[RPBE//rev-vdW-DF2] cyclo[C(CH)CHCHCHCH] adsorbed on Ir(111) (remark: the same calculation in rev-vdW-DF2 missed its lab check): formation energy (against CH4(g) and H2(g)) = 7.53 eV
[DFT (r2SCAN)] a-InGaZnO (In:Ga:Zn = 4:1:1), O atom (bonded to 3 In and 1 Zn; 3.38 Å from the defect) (the lower in coupling of 2 such) at interstitial H (charge +1; as a hydroxyl; nearest metals In at 2.3 Å, In at 2.6 Å, Zn at 2.6 Å, In at 2.6 Å and In at 2.8 Å) (remark: such values missed their lab check; a learned potential made the glass): quadrupole coupling C_Q of ¹⁷O = -2.21 MHz, field-gradient asymmetry η = 0.63
[PBE0-D3(BJ)//ωB97X-D3(BJ)] unimolecular gas-phase decomposition of SiF3(OCH2CF3) to SiF3 + OCH2CF3 (remark: not checked against measurements): bond dissociation energy at 0 K = 5.08 eV
[r2SCAN+rVV10//PBE0-D3(BJ)] gas-phase reaction Al(N(CH3)2)2I → Al(N(CH3)2)(CH3N)I + CH3 (remark: not checked against measurements): reaction enthalpy at 298 K = 327.0 kJ/mol
[B3LYP-D4/C-PCM] fourth transition state in the aqueous cleavage of the Si-N bond of SiF2-NH in the ring SiF2NH(SiH2NH)2 (a cluster model of silicon nitride) by acid hydrolysis with H3O⁺, 3 further explicit waters, etchant at 1 mol/L, associative path; at this point: H transfer: Si-N distance (bond to the leaving group) = 1.791 Å, magnitude of the imaginary frequency = 915 cm-1
[PBE0-D3(BJ)//ωB97X-D3(BJ)] gas-phase dissociative electron attachment e⁻ + SnMe2(NH2)2 → SnMe2(NH2) + NH2⁻ (remark: not checked against measurements): thermochemical threshold energy at 0 K = 2.54 eV
[B2GP-PLYP-D3(BJ)//ωB97X-D3(BJ)] gaseous CuCp(NMe3), name: (cyclopentadienyl)(trimethylamine)copper (remark: not checked against measurements): adiabatic ionization energy = 6.63 eV
[HSE06 at r2SCAN's lattice] β-Si3N4 [P63/m], C on Si's site next to interstitial H, charge +1, C1 symmetry: bond length H-N (at the defect) = 1.004 Å, distance H···N (to the nearest acceptor that the defect's H faces) = 2.066 Å, mean distance from C to 3 N neighbours (for the defect's C) = 1.391 Å
[PBE0-D3(BJ)//ωB97X-D3(BJ)] the gas-phase dissociation OsOCl2 → OsOCl + Cl (remark: not checked against measurements; includes a large, rough spin-orbit shift): bond dissociation energy at 0 K = 3.79 eV
[r2SCAN+rVV10 on rescaled rev-vdW-DF2 geometries] Ru/Si-terminated RuSi(110) (CsCl structure) with one Si atom at a depth of 4.2 Å replaced by Cu (remark: the same calculation in rev-vdW-DF2 missed its lab check on pure metals): substitution energy (Cu taken from solid Cu, Si returned to solid Si) = 1.43 eV
[r2SCAN-D4//ωB97X-D3(BJ)] the gas-phase dissociative electron attachment e⁻ + FeI2(CO)4 → FeI2(CO)3⁻ + CO (remark: not checked against measurements): thermochemical threshold energy at 0 K = -2.19 eV
[DFT (r2SCAN)] amorphous InGaZnO4 of low density (5.53 g/cm³), 96 O atoms, defect-free, quenched sample 3 (remark: not checked against measurements; a learned potential made the glass): mean initial-state O 1s binding-energy shift (of the 3 bonded to 1 In, 2 Ga and 1 Zn, relative to the mean of all) = 0.19 eV, mean initial-state O 1s binding-energy shift (of the 8 bonded to 1 In, 1 Ga and 1 Zn, relative to the mean of all) = -0.14 eV, mean initial-state O 1s binding-energy shift (of the 6 bonded to 1 In, 1 Ga and 2 Zn, relative to the mean of all) = 0.35 eV, mean initial-state O 1s binding-energy shift (of the 3 bonded to 1 In and 3 Zn, relative to the mean of all) = 0.00 eV
[r2SCAN-D4/SMD//B3LYP-D4 with no outer waters and a literature proton hydration energy] dissociation of [Cu(NH2OH)(H2O)3]⁺ into [Cu(NH2OH)(OH)], 2 H2O and H⁺ in aqueous solution, ligand, in any protonation state: hydroxylamine (remark: the same calculation in ωB97M-V/SMD missed its lab check; the method's mean absolute error on like measurements is 4.0 log units): pKa at 25 °C = 5.8
[DFT (r2SCAN)] hexagonal MoP [P-6m2, no. 187], freestanding (0001) thin film (t = 1.11 nm), 7 atomic planes, Mo termination on each side, ordered O adsorption on the top surface at 5.5 atoms nm⁻², [11-20] transport at 300 K, from projections onto atom-centered spheres: share of the ballistic conductance (layer 6 from the top, P) = 0.9 %, share of the ballistic conductance (layer 7 from the top, Mo) = 26.9 %
[RPBE//rev-vdW-DF2] the reaction Al(CH3)I* → Al(CH3)* + I* on Mo(110) (remark: this method puts whole depositions too far uphill; an adsorbate has partly split; a pose with a barely broken bond is lower): reaction energy (each species adsorbed separately) = -0.35 eV
[RPBE ΔSCF on r2SCAN+rVV10 geometries] RuAl(110) (clean surface), surface Ru atom (bonded to 6 Al and 4 Ru, and to O of the adsorbate; level with the adsorbate-free surface's top heavy atom; one of 4 alike) beside reacted O3 (split into 3 × O (on Al and Ru)), coverage = 1.00/nm2 (remark: its lab check passed, but had no case like this; its calibration, in a metal, may not carry over; other products may be lower): core-level Ru 3d5/2 binding energy (from the Fermi level, calibrated to one measured line) = 279.02 eV
[HSE06 on r2SCAN+rVV10 geometries] wurtzite Al0.67Sc0.33N alloyed with Ca at 2.08% of the metal sites and O at 2.08% of the non-metal sites, zero pressure, single Al31Sc16CaN47O SQS realization, uniform (no nucleation or domain walls) switching through the layered hexagonal structure: theoretical band gap (at the transition state) = 2.96 eV
[ωB97M-V/SMD//B3LYP-D4] the second transition state in the aqueous cleavage of the Si-F bond of Si(OH)3-F by water (helped by F⁻), 3 further explicit waters, etchant at 1 mol/L, associative path; at this point: H transfer (remark: the vibrations don't confirm a saddle): Si-F Wiberg bond order (bond to the leaving group) = 0.49, intrinsic atomic orbital charge on the central Si = 1.92 e, intrinsic atomic orbital charge on the leaving F = -0.66 e
[r2SCAN+rVV10] single Sb atom on a pristine 2D GaSe sheet, one monolayer thick and freestanding, at its landing site (remark: this method missed its lab check): distance from the sheet's mid-plane = 5.45 Å
[r2SCAN+rVV10] bare AlN(10-10) following chlorine adsorption, 2.2 × 10¹⁴ cm⁻² Cl added, reaction HCl(g) → Cl(surface) + 1/2 H2(g), lateral cell area of 0.93 nm² (remark: not checked against measurements): mean reaction energy (from zero up to this coverage) = -0.91 eV
[r2SCAN+rVV10] single Cu atom on unsupported graphene with one V_C point defect, at its landing site (remark: this method missed its lab check): distance from the sheet's mid-plane = 1.17 Å
[PBEsol on HSE06 geometries] monoclinic ZrO2 [P21/c, no. 14], Al-for-Zr substitution, charge +1, spin 1, about C1 symmetry, nucleus: Zr with 7 O at 2.03 to 2.28 Å, 2.28 Å from the atom with the most spin (remark: a lower, rearranged state exists; the isotropic part lacks core polarization): axial ⁹¹Zr hyperfine coupling b (A∥ = a + 2b) = 0.44 MHz
[a collision-limit estimate on ωB97M-V//PBE0-D3(BJ) with Lindemann falloff] gas-phase reaction WBr5 → WBr4 + Br (remark: not checked against measurements; spin-orbit coupling is treated only roughly): log10 of an upper bound on the rate constant in s⁻¹ (300 °C, in 100 Pa of N2) = 0.2
[transition-state theory on r2SCAN+rVV10] amorphous HfO2 with 6.7 OH per nm², reaction [C5H7O2]* + Hf(NEtMe)4 → NEtMe* + [C5H7O2]Hf(NEtMe)3* (Hf(NEtMe)4 = tetrakis(ethylmethylamido)hafnium) at a full inhibitor layer of acetylacetone (enol) (bound by Hacac + OH* → C5H7O2* + H2O; 3.3 per nm²), 1.19 nm² cell, gas at 10 Pa (remark: not checked against measurements; a higher saddle may lie on the way; an unconfirmed saddle; crowded by its periodic images; one patch of a glass that a learned potential made; with estimated vibrations): log10 of the prefactor of the reaction from the adsorbed state in s⁻¹ (250 °C) = 9.4, log10 of the rate constant of the reaction from the adsorbed state in s⁻¹ (250 °C) = -13.7